Computed values

Within LAK, bismuth titanium iron oxide (Bi2TiFeO6) in No. 38 is found to have a net spin moment of 0.40 μB per atom. Within PBE, vanadium fluoride (VF2) in No. 136 (-0.5% biaxial strain in the (001) plane) is found to have a net spin moment of 1.00 μB per atom.